Simulation summary

Compound & Symmetry & Functional & Bare plasma frequency ω$_{pl}$ [eV] & Square root of the mean-square Fermi velocity [×10⁵ m/s] & Product of electrical resistivity ρ and carrier mean free path λ [×10⁻¹⁶ Ω m²] & Smallest intraband plasma frequency [eV] & Highest plasma frequency ω$_p$ in any direction [eV] & ρλ product along the best axis [×10⁻¹⁶ Ω m²] \\
\hline
Pd$_5$SnBi & P4/mmm & r2SCAN meta-GGA & 4.40 & 6.85 & 18.0 & 4.04 & 5.06 & 14.4 \\
Ca$_2$Pd$_3$Si$_5$ & Ibam & r2SCAN meta-GGA & 3.51 & 5.16 & 22.2 & 2.96 & 3.76 & 19.6 \\
ScAg$_8$Zn$_4$ & I4/mmm & r2SCAN meta-GGA & 5.63 & 7.40 & 12.1 & 5.52 & 5.84 & 11.7 \\
TiFe$_6$Ga & Cmmm & r2SCAN meta-GGA & 3.87 & 4.26 & 15.8 & 3.53 & 4.36 & 12.7 \\
Mn$_2$Pd$_6$Sn & P$\bar{1}$ & r2SCAN meta-GGA & 4.05 & 5.23 & 16.5 & 3.77 & 4.53 & 13.5 \\
Ca2PtGa12 & P4/mmm & r2SCAN meta-GGA & 5.01 & 8.52 & 18.0 & 2.31 & 5.91 & 13.1 \\
CrPt$_2$Au & P4/mmm & r2SCAN meta-GGA & 5.09 & 5.35 & 11.3 & 4.83 & 5.21 & 10.9 \\
Cu2AuSnSe4 & I-42m & r2SCAN meta-GGA & 2.78 & 3.72 & 24.7 & 2.76 & 2.82 & 24.1 \\
YPt$_2$Ge$_2$ & C2/m & r2SCAN meta-GGA & 4.83 & 6.90 & 16.1 & 4.19 & 5.88 & 11.9 \\
YRhPtSi$_2$ & P4/nmm & r2SCAN meta-GGA & 4.12 & 6.08 & 18.2 & 2.29 & 4.77 & 13.4 \\
Zr$_3$Rh$_2$Sn$_3$ & P$\bar{6}$2m & r2SCAN meta-GGA & 3.28 & 3.78 & 18.9 & 2.79 & 4.09 & 12.7 \\
Mo$_8$Fe & I4/mmm & r2SCAN meta-GGA & 3.86 & 4.12 & 15.5 & 3.58 & 4.37 & 12.6 \\